Task: estimate the MACE-MPA-0 (machine-learned potential) result for NiCo2Ge2 [P4/mbm].
Answer: second-order elastic constant C11 186.6 GPa, second-order elastic constant C12 225.3 GPa, second-order elastic constant C13 137.1 GPa, second-order elastic constant C33 273.9 GPa and second-order elastic constant C44 64.39 GPa